Compound	System	Functional	Remark	O K-edge absorption onset shift relative to the same atom without the defect [eV]	Defect-induced shift of the same atom's O K-edge absorption centroid [eV]
low-density a-InGaZnO4 (ρ = 4.75 g/cm³)	O atom (of a hydroxyl; neighbours Zn at 2.21 Å (which has 4 O), In at 2.26 Å (6 O), In at 2.43 Å (6 O); H at 0.973 Å; 0.97 Å from the defect) at interstitial H (charge +1; as a hydroxyl; nearest metals Zn at 2.6 Å, In at 2.6 Å, In at 2.7 Å, Ga at 3.3 Å and Ga at 3.6 Å)	r2SCAN with a full core hole	such values missed their lab check; a learned potential made the glass; includes a lasting rearrangement of the glass	2.60	0.61